HSE06+D3 gives a sheet of InGeS3 (P-31m) (4 layers) a calculated smallest direct gap of 2.772 eV.
HISS predicts that a (010)-oriented surface of monoclinic Sn2BaCs2S4 (C2/m) (4.1 Å slab) has a calculated smallest direct gap of 2.096 eV.
HSE06 predicts that a (11-20)-oriented surface of rhombohedral LiK5Sb2 (R-3m) (11.9 Å slab) has a calculated smallest direct gap of 0.763 eV.
r2SCAN gives the (10-10) surface of In2S3 (R-3c) (7.6 Å film) a calculated smallest direct gap of 1.925 eV. As measured, bulk In2S3 (β, I41/amd) has a smallest direct gap of 2.03 eV (300 K, optical).
HSE06 gives a 2D form of monoclinic Pb5S2I6 (C2/m) (2-layer) a calculated smallest direct gap of 2.681 eV and a direction-averaged hole mass m_h (harmonic mean) of 0.818 m₀. Measurements on bulk Pb5S2I6 (C2/m) find an optical gap of 2.0 eV (single crystal, 298 K, approximate value, reflectance).
LDA predicts that a (110)-oriented surface of tetragonal SrH4N2 (I4_1/amd) (9.6 Å slab) has a calculated smallest direct gap of 2.336 eV.
HSE12 predicts that SrZrO3 (C2/c) has a calculated smallest direct gap of 6.319 eV.
PBEsol gives a (010)-oriented surface of monoclinic InZnCsP2 (C2/m) (8.3 Å slab) a calculated smallest direct gap of 0.676 eV.